Calculated properties

* tetragonal ZnLu2O4 (I4/mmm): PBEsol formation energy -2.63 eV per atom